Simulation summary

* substitutional W (on Si) at the (113) twin interface in Strukturbericht C54 TiSi$_{2}$, solute loading 2.79 atoms nm⁻², a the shortest axis, c the longest: r²SCAN minimum W-Si distance 2.67 Å, minimum W-Ti distance 2.70 Å, W solute Bader net charge -0.06 e, segregation-induced normal expansion of the grain boundary, relative to the undecorated boundary 0.11 Å
* monoclinic HfO2 [P21/c], Y on Hf's site next to Y on Hf's site, charge -1, spin 1/2, about C1 symmetry, nucleus: Y with 7 O at 2.17 to 2.31 Å, part of the defect, 2.26 Å from the atom with the most spin: PBEsol on HSE06 geometries (remark: a lower, rearranged state exists; the isotropic part lacks core polarization) isotropic part of the ⁸⁹Y hyperfine tensor 2.98 MHz, ⁸⁹Y dipolar hyperfine coupling constant T (A∥ = A$_{iso}$ + 2T) -0.14 MHz
* monoclinic (P21/c) HfO2 with Se on 3.12% of the anion sites, stress-free, Hf32O62Se2 cell: GGA-PBEsol tr(ε^S)/3 (static, relative) 20.1, lowest principal static dielectric constant at constant strain 16.4, middle principal static relative permittivity at fixed strain 20.4, highest principal static k value at fixed strain 23.4
* amorphous oxide with a metal composition of In:Ga:Zn = 1:3:6, O atom (bonded to 4 Zn; 3.28 Å from the defect) at an O vacancy with one H 2.4 Å away (charge -1; as H on metal; the missing O was bonded to 2 In, 1 Ga and 1 Zn; the metals nearest to the vacant site are In at 1.7 Å, Ga at 1.9 Å, Zn at 2.3 Å, In at 2.6 Å and Zn at 3.4 Å): r²SCAN (remark: not checked against measurements; a learned potential made the glass; it may ionize in a larger cell; metals trap two of the electrons, and in HSE06 such forms are almost never as stable as charge +1; without the cell's charged background, about 0.2 eV higher per unit of positive charge; with the core hole its sign may differ) initial-state ΔBE(O 1s) vs. the O mean in the defect-free film 0.37 eV, initial-state contribution to the O 1s binding energy shift, referenced to the same atom with no defect present 0.33 eV
* alpha-cristobalite SiO$_{2}$ (101) surface, single silanol coverage 4.9 /nm², reaction O-Cu(dmap)* + H2 → O-CuH* + Hdmap (co-reactant's ligand exchange; following O-H* + Cu(dmap)2 → O-Cu(dmap)* + Hdmap; the grafted Cu is bonded to one O and one OH of the surface; dmap = 1-dimethylamino-2-propoxo), cell cross-section 1.63 nm² parallel to the surface: transition-state theory on RPBE//r²SCAN+rVV10 (remark: r2SCAN+rVV10 missed its lab check on barriers; the reference surface relaxed to a lower form) log rate (base 10, s⁻¹ per free site) with the gas at 1 Torr as the initial state, at 100 °C -11.4, log rate (base 10, s⁻¹ per free site) with the gas at 1 Torr as the initial state, at 200 °C -8.1, log rate (base 10, s⁻¹ per free site) with the gas at 1 Torr as the initial state, at 300 °C -6.0, log rate (base 10, s⁻¹ per free site) with the gas at 1 Torr as the initial state, at 400 °C -4.5
* amorphous InGaZnO4 (cooled at 3 K/ps), O atom (bonded to 3 In and 1 Ga; 3.97 Å from the defect) at interstitial H (charge -1; as H on metal; nearest metals In at 1.8 Å, Zn at 2.5 Å, Ga at 2.9 Å, In at 3.1 Å and Ga at 3.1 Å): HSE06 on r²SCAN geometries (remark: such values missed their lab check; a learned potential made the glass; usually not the lowest form at this charge; includes a lasting rearrangement of the glass) C_Q(¹⁷O) 2.48 MHz
* 2H-MoS2 [P63/mmc], F on S's site, net spin 0 μB at charge +1 and 1 μB at charge 0: HISS (remark: the carrier changes its orbital on the way; such barriers missed their lab check, and real ones can be far lower) Marcus barrier for conduction-band electron capture by the +1 charge state 0.17 eV, classical hole-capture energy barrier from the crossing of the configuration-coordinate curves, initial charge 0 0.00 eV, Marcus barrier height for hole trapping at the defect with charge 0 0.01 eV
* B adatom on single-layer 1T-HfS$_{2}$: transition-state theory on r²SCAN+rVV10 (remark: this method missed its lab check on barriers; may depend on the cell and k-mesh; the prefactor is assumed, and may be tenfold off) jump rate per path along the easiest diffusion direction at 25 °C 300000 s⁻¹, jump rate per path along the easiest diffusion direction at 100 °C 1.1e+07 s⁻¹, jump rate per path along the easiest diffusion direction at 250 °C 7.3e+08 s⁻¹, jump rate per path along the easiest diffusion direction at 400 °C 8e+09 s⁻¹
* β-Si$_{3}$N$_{4}$(10$\bar{1}$0) functionalized with NH$_{2}$ at 4.5/nm² and NH at 4.5/nm², band of the C-H stretch of CH3 bonded to N (the higher in wavenumber of 2 such; one mode per cell) at the reacting site after the step N-H* + Hf(NMe2)4 → N-Hf(NMe2)3* + HNMe2, cell covering 1.3 square nanometres: r²SCAN+rVV10 (remark: the product may have lower forms) average interatomic distance in the bonds that stretch 1.094 Å, interatomic force constant along the bond axis, from the Cartesian Hessian 29.2 eV/Å²
* otherwise clean, 2×1-reconstructed silicon(001), reaction Br* + H* → HBr(g) (recombinative desorption) at facing atoms of two dimer rows (Si-Br and Ge-H), calculated in a cell of 2.36 square nanometers: HSE06-D3(BJ)//r²SCAN+rVV10 (remark: a state with two lone dangling bonds may have a lower, spin-polarized form; its k-points omit Γ, so the gap may be too wide) theoretical thin-slab band gap including surface states after the reaction and removal of any gaseous product 0.95 eV, vacuum-referenced highest occupied level of the reacted slab once any volatile product has desorbed -5.48 eV, energy of the slab's lowest unoccupied state relative to the vacuum level after reaction and removal of any gas-phase product -4.53 eV
* reaction Cu(dmap)2* → Cu(CH$_{3}$N(CH$_{3}$)CH$_{2}$C(CH$_{3}$)O)(dmap)* + H* on Al-terminated θ-CuAl$_{2}$(001) precovered with 2.7 CH$_{3}$CH(CH$_{2}$)CH$_{3}$ per nm², 1.83 nm² cell, dmap: 1-dimethylamino-2-propoxide: rev-vdW-DF2 (remark: this method missed its lab check on clean surfaces' barriers; the surface itself rearranges; the search may have missed a lower arrangement of the layer; any barrier to entering the layer is left out) transition-state level on the energy profile, with the gas-phase reactant as zero -2.76 eV
* cubic Mg$_{3}$CdTe$_{4}$ [P$\bar{4}$3m, #215], P$_{\mathrm{Cd}}$, alloy with ordered site occupancies: HSE (remark: a charge may not be stable) maximum stable charge state, q$_{max}$ 2 e, minimum stable charge q$_{min}$ -3 e
* transition state for gas-phase ligand exchange between AlH(CH$_{3}$)$_{2}$ and BBr$_{3}$ to give AlH(CH$_{3}$)Br and BBr$_{2}$CH$_{3}$, singlet reaction channel: ωB97X-D3(BJ) forming B–C bond length 2.52 Å, BO_Mayer(B–C) of the forming bond 0.22
* CH$_{3}$CH$_{2}$CH$_{2}$(ads) → CH$_{3}$CHCH$_{2}$(ads) + H(ads) on HfN(100) with mixed Hf/N termination: harmonic transition-state theory on optB88-vdW//rev-vdW-DF2 (remark: the same calculation in rev-vdW-DF2 missed its lab check on barriers) log10 of the forward rate constant in s⁻¹ at 200 °C 3.9, log10 of the forward rate constant in s⁻¹ at 300 °C 5.5, log10 of the forward rate constant in s⁻¹ at 400 °C 6.7, 300 °C reverse rate constant per site at unit coverages, log10(k/s⁻¹) 6.0
* initially bare GaN(10-10), after replacing 2.0 N per nm² by 3 Br each, reaction N(surface) + 3 HBr(g) → 3 Br(surface) + NH3(g), 0.99 nm² cell: RPBE//r²SCAN+rVV10 (remark: not checked against measurements) avg. reaction energy, zero to current coverage -3.17 eV, coverage-averaged reaction energy, 1.0 nm⁻² → this coverage -2.88 eV
* water-induced Si–Si bond scission in the SiH(SiH$_{3}$)$_{2}$-SiH$_{3}$ cluster model of silicon in aqueous solution, no added explicit waters, c(etchant) = 1 mol dm⁻³, adduct-free direct pathway: DLPNO-CCSD(T)/CBS//B3LYP-D4 plus ωB97M-V/SMD solvation (remark: this method missed its lab check) Δ‡G at 25 °C (greatest increase from the reactants or any preceding local minimum) 194.2 kJ/mol, base-10 logarithm of the per-bond Eyring rate (s⁻¹) in neat water at 25 °C -21.2
* Ru [Fm-3m], under a constant hydrostatic pressure of 8 GPa, in tension along [111], other stresses relaxed, stress and strain counted from the hydrostatic state: r²SCAN (remark: past the first instability in r2SCAN) strain enthalpy at 5% tensile strain 61.2 meV per atom, strain enthalpy at 7.5% tensile strain 130.0 meV per atom, strain enthalpy at 10% tensile strain 217.2 meV per atom, strain enthalpy at 12.5% tensile strain 317.6 meV per atom, strain enthalpy at 15% tensile strain 426.6 meV per atom, strain enthalpy at 17.5% tensile strain 540.0 meV per atom
* Si$_{52}$N$_{56}$H$_{16}$ model of Si-rich a-SiN:H with 13% hydrogen content, reaction Si-Si + HCl → Si-Cl + H-Si of one molecule with one Si-Si bond, at one 2.43 Å bond picked for a low transition state, with the attacked Si bonded to 3 N and 1 Si, and the leaving Si to 1 H, 2 N and 1 Si at angles of 106°, 110° and 117° to the bond, before the molecule comes: r²SCAN+rVV10 (remark: the glass is a bond-switching model) Bader charge on the attacked Si atom 2.22 e, QTAIM charge of the leaving Si atom 2.26 e
* wurtzite AlN [P63mc], C on N's site next to Hf on Al's site, charge -1, spin 1/2, about Cs symmetry, nucleus: Al with 4 N at 1.85 to 1.90 Å, 3.2 Å from the atom with the most spin, mean of 2 alike: PBEsol on HSE06 geometries (remark: the isotropic part lacks core polarization) a$_{iso}$(²⁷Al) 29.0 MHz, axial part b of the aluminum-27 hyperfine interaction (A∥ = A$_{iso}$ + 2b) 0.90 MHz
* amorphous oxide with a metal composition of In:Ga:Zn = 1:3:2, O atom (bonded to 3 Ga at 1.79 to 2.02 Å), quenched sample no. 6, free of defects: LAK on r²SCAN geometries (remark: such values missed their lab check; a learned potential made the glass) C_Q(¹⁷O) 6.06 MHz
* aqueous [Fe(C5H8NO4)(OH)(H2O)3]⁺, octahedral, sextet, ligand bound by 1 amine N and 1 carboxyl O, protonated at carboxyl O; ligand, in any protonation state: L-glutamate: ωB97M-V/SMD//B3LYP-D4 with 12 explicit outer waters net intrinsic atomic orbital charge of the outer-sphere water molecules 0.29 e
* InGaZnO$_{4}$:Ta (R3m) at a doping concentration of 4.9×10²⁰ cm⁻³ (4% of Ga replaced), gallium and zinc occupying different crystal layers, neutral dopant superlattice, r2SCAN cell parameters of the undoped host, SOC excluded: LAK on r²SCAN geometries (remark: not checked against measurements) centroid of the second-lowest Ta d resonance in the conduction band, measured from the valence band maximum 4.42 eV, E$_{min}$ − E$_{VBM}$ of the second-lowest Ta d level in the conduction band 4.37 eV, top of the next-to-lowest Ta d band inside the conduction band, referenced to the VBM 4.47 eV, fractional occupation of the second-lowest Ta d level in the CB 0.0 %, Ta weight of the second-lowest Ta d level in the CB 48 %
* amorphous ternary oxide containing gallium and zinc in a mole ratio of 1 to 5, Zn atom (bonded to 4 O; 2.95 Å from the defect) at interstitial H (charge -1; as H on metal; nearest metals Zn at 1.6 Å, Ga at 2.6 Å, Zn at 2.7 Å, Zn at 3.0 Å and Ga at 3.0 Å): r²SCAN (remark: such values missed their lab check; a learned potential made the glass; usually not the lowest form at this charge; includes a lasting rearrangement of the glass) nuclear quadrupole coupling constant C_Q of ⁶⁷Zn -17.5 MHz, EFG tensor asymmetry 0.72
* amorphous ternary oxide containing indium and zinc in a mole ratio of 5 to 1, O atom (bonded to 4 In at 2.19 to 2.44 Å), quenched sample no. 4, free of defects: r²SCAN with semicore states (remark: such values missed their lab check; a learned potential made the glass) C_Q(¹⁷O) 2.56 MHz